{"compound": "HfGeSi₂O₈", "space_group": "Immm", "system": "neutral silicon antisite on the hafnium site, 48 atoms per supercell, pure elements as reference", "method": "r2SCAN+rVV10", "remark": "doubtful: it includes the strain energy of another functional's geometry", "defect formation energy [eV]": 1.9}
{"compound": "Y2MnFe3Ge4", "space_group": "C222", "method": "DFT-PBEsol", "density [g/cm³]": 7.322, "mean distance to the nearest neighbour [Å]": 2.473, "lattice constant a [Å]": 5.511, "lattice constant b [Å]": 10.36, "lattice constant c [Å]": 5.487, "mean distance from Mn to its 4 nearest neighbours [Å]": 2.363}
{"compound": "ScIBr", "space_group": "P2₁/m", "method": "HSE06+D3(BJ)", "remark": "doubtful: the cells may differ in a second way, such as a distortion that only some of them made, so their differences needn't come from the stated change", "density of states within about 0.4 eV of the Fermi level [states/eV per atom]": 0.501}
{"compound": "ordered Cd₀.₅Hg₀.₅O", "space_group": "Pmmn", "method": "PBEsol+D3(BJ)", "calculated band gap [eV]": 0.0}
{"compound": "Pt₃Rb₂S₄(110) surface", "space_group": "Fmmm", "system": "11.0 Å thick film", "method": "optPBE-vdW", "remark": "doubtful: it includes the strain energy of another functional's geometry", "surface energy [J/m²]": 0.9}
{"compound": "Ir₅W₄Ta(110) surface", "space_group": "P4/mmm", "system": "3.9 Å thick film", "method": "hybrid DFT (HSE06)", "density of states within about 0.2 eV of the Fermi level [states/eV per atom]": 0.629}
{"compound": "ordered In₀.₅Ga₁.₅S₃", "space_group": "P1", "method": "PET-OMat-S+D3(BJ) (machine-learned potential)", "bulk modulus [GPa]": 36}
{"compound": "CuPd₂Sc₃(10-10) surface", "space_group": "P-3m1", "system": "11.9 Å thick film", "method": "HSE12", "work function [eV]": 3.3}
{"compound": "Ti3Cr2C2N3", "space_group": "R-3m", "method": "PBEsol+DMFT", "largest lasting moment of a d shell in the paramagnet [μB]": 1.983, "largest instantaneous moment of a d shell [μB]": 2.574}
{"compound": "WTa₂(10-10) surface", "space_group": "P-3m1", "system": "7.9 Å thick film", "method": "optB88-vdW", "remark": "doubtful: it includes the strain energy of another functional's geometry", "surface energy [J/m²]": 3.2}
{"compound": "Zr₄S₂Se₅Te", "space_group": "P3m1", "method": "r2SCAN+D3(BJ)", "density of states within about 0.4 eV of the Fermi level [states/eV per atom]": 0.167}
{"compound": "Cr₃RbCs₂Se₆", "space_group": "Cm", "method": "DFT (r2SCAN)", "remark": "doubtful", "mean electron mass [electron masses]": 0.50}